DFT results

[r²SCAN+D4] CsO3Br (R3m, no. 160): volume = 19.8 Å³/atom
[DFT-r2SCAN] Ta2Pt2AlIn (P-4m2): volume = 19.2 Å³/atom
[PET-OMat-S (machine-learned potential)] V4Cr2Mn3 (P-3m1, no. 164): volume = 11.9 Å³/atom
[DFT-r2SCAN] Au3Sn2Bi (P21/m): volume = 23.9 Å³/atom
[PET-OMat-S (machine-learned potential)] SrAuP (P-6m2, no. 187): volume = 23.8 Å³/atom
[DFT-HSE06] AcLaTl2Te2Se2 (P2/m, no. 10): volume = 37.0 Å³/atom
[DFT-r2SCAN] Ca3Ga2Ge4 (C2/m, no. 12): volume = 22.2 Å³/atom
[DFT-PBEsol] SrCoGe2 (R-3m, no. 166): volume = 19.4 Å³/atom
[N12] CaCu4Zn2 (I4/mmm, no. 139): volume = 14.7 Å³/atom
[DFT-HSE06] BaSr2Lu2O5Te (I4mm): volume = 19.5 Å³/atom
[PET-OMat-S (machine-learned potential)] Sn2CdTeS2 (Cmcm, no. 63): volume = 27.2 Å³/atom
[DFT-r2SCAN] Au3In4Sb2 (Immm): volume = 24.7 Å³/atom
[DFT-PBEsol] Co6Ga5Al (Cmmm): volume = 11.4 Å³/atom
[DFT-r2SCAN] Zr4NiGa (P4/mcc): volume = 19.4 Å³/atom
[SevenNet-l3i5 (machine-learned potential)] Hf4FeSi (P4/mcc, no. 124): volume = 18.6 Å³/atom
[PET-OMat-S (machine-learned potential)] NaZrS2 (R-3m, no. 166): volume = 20.1 Å³/atom